When HfCuAg3Zn (R3m) is calculated with r2SCAN, the atomic volume is 16.9 A^3/atom. When CsVOBrCl3 (P1) (-1% (100) biaxial strain) is calculated with r2SCAN, the elastic strain energy is 0.267 meV per atom and the mean biaxial stress (tension positive) is -0.149 GPa. When WCo2Ni (P4/mmm) is calculated with LDA (remark: doubtful: it includes the strain energy of another functional's geometry), the formation enthalpy is -0.09 eV atom⁻¹. We ran MS0 on TiIrZnAl (F-43m) (under uniaxial strain of -2% in the [111] direction) and found that its elastic strain energy is 6.449 meV per atom and its axial stress under uniaxial loading (tensile positive) is -6.663 GPa. We ran r2SCAN on MgRuCuSi (F-43m) and found that its bulk resistivity at room temperature is 15.2 micro-ohm cm. When AgAuGa2Se4 (P2/m) is calculated with HSE06 (remark: doubtful: it includes the strain energy of another functional's geometry), the alloy formation enthalpy from the P42/m parent compounds AuGaSe2 and AgGaSe2 is 0.672 meV per atom. We ran PBEsol on Rb3AsO4 (P6_3) and found that its density ρ is 3.144 g/cc, its mean distance to the closest neighbouring atom is 2.067 Å, its length of lattice vector a is 9.099 Å, its cell parameter along the c axis is 5.824 Å and its average nearest-neighbor distance at the 3-coordinate Rb site is 2.787 Å. When Ga4SiGe3O14 (R-3m) is calculated with r2SCAN+D3(BJ), the formation enthalpy is -1.93 eV atom⁻¹. We ran HSE06 on BaCa2S3 (P-3m1) (remark: doubtful: it includes the strain energy of another functional's geometry) and found that its formation enthalpy is -2.26 eV atom⁻¹. When Cu2ZnGeTe4 (I-4) (+1% biaxial strain in the (110) plane) is calculated with LDA (remark: without LO-TO splitting), the highest optical phonon frequency at Γ is 211 cm-1. We ran r2SCAN on YZn6Sb (P4/mmm) (at the lattice parameters of YPd6Sb) and found that its mean distance to the closest neighbouring atom is 2.822 Å and its average nearest-neighbor distance at the 12-coordinate Zn site is 2.867 Å. We ran PBEsol on SrNiCuZn (R3m) and found that its lowest ω_opt(Γ) (< 0 if imaginary) is 68.00 cm-1, its 300 K lattice-scattering resistivity in the basal plane is 8.914 micro-ohm cm, its ρc (phonon-limited, 300 K) is 42.82 micro-ohm cm, its electron-phonon coupling parameter is 0.263 and its 300 K electron mean free path is 11.33 nm. We ran LDA on Nb4Pt (Fmmm) and found that its N(E) within ~0.2 eV of EF is 1.064 states/eV per atom. We ran r2SCAN on BaAu2SiSe2Te2 (C2) (at the lattice parameters of BaAg2SiSe2Te2) (remark: without LO-TO splitting) and found that its highest optical phonon frequency at Γ is 391 cm-1. When Al3Zn2Sn (P4/mmm) is calculated with PET-MAD-S 1.6 (machine-learned potential) (remark: without LO-TO splitting), the highest optical phonon frequency at Γ is 232 cm-1. When SrCP2 (R-3m) is calculated with PET-OMAD-S (machine-learned potential), the formation enthalpy is -0.01 eV atom⁻¹. We ran PET-OMAD-S (machine-learned potential) on Sc3Ir2Zn (P4/mmm) and found that its lowest ω_opt(Γ) (< 0 if imaginary) is 83.76 cm-1. When Na2ZnSnS4 (I-42m) is calculated with PBEsol, the atomic volume is 24.5 A^3/atom. When Ag3AlGa2O6 (C2/m) (+2% uniaxial strain along [001], other dimensions held) is calculated with PBEsol, the lowest ω_opt(Γ) (< 0 if imaginary) is 88.54 cm-1. We ran SCAN+rVV10 on Al3NP2 (P3m1) and found that its calculated band-gap energy is 0.55 eV. When Sn2Cd3SSe4 (Imm2) is calculated with PET-OMat-S (machine-learned potential), the atomic volume is 32.8 A^3/atom. When Cd5S4Se (R3m) is calculated with PET-OMat-S (machine-learned potential), the atomic volume is 26.9 A^3/atom. We ran PET-MAD-S 1.6 (machine-learned potential) on CdZn3S4 (R3m) (at 1.5 GPa) and found that its atomic volume is 20.5 A^3/atom. When SrMg2Bi2 (I4/mmm) (+1% (001) biaxial strain) is calculated with PBEsol (remark: without LO-TO splitting), the highest optical phonon frequency at Γ is 236 cm-1. We ran r2SCAN+rVV10+SOC on Zr4ZnInN2 (P-6m2) and found that its N(E) within ~0.2 eV of EF is 0.341 states/eV per atom. We ran HSE06 on CuAsN2 (I-42d) and found that its calculated band-gap energy is 1.61 eV. When BaAuH3 (R3m) is calculated with SG4, the lowest ω_opt(Γ) (< 0 if imaginary) is 60.41 cm-1, the orientationally averaged electronic relative permittivity εr,∞ is 6.940, the directionally averaged long-wavelength refractive index is 2.634 and the Δn (ne − no) is -0.227. We ran LDA on Pd2InGa (Fm-3m) and found that its N(E) within ~0.2 eV of EF is 0.365 states/eV per atom and its mean magnitude of the group velocity on the Fermi surface is 8.960 10⁵ m/s. When Cu3NbSeTe3 (R3m) is calculated with PET-OMAD-S (machine-learned potential), the Hill-averaged shear modulus GH is 20.07 GPa, the VRH Young's modulus is 50.59 GPa, the single-crystal elastic constant C11 is 68.64 GPa, the single-crystal elastic constant C12 is 25.21 GPa, the single-crystal elastic constant C13 is 20.80 GPa and the single-crystal elastic constant C33 is 50.28 GPa. When Mg2Zn3Se3TeS (Cm) is calculated with r2SCAN, the calculated band-gap energy is 1.76 eV. We ran SG4 on MgYCu2 (P6_3/mmc) and found that its formation enthalpy is -0.18 eV atom⁻¹. We ran HSE06 on B3AlP3As (Amm2) (at 3 gigapascals) and found that its atomic volume is 14.0 A^3/atom.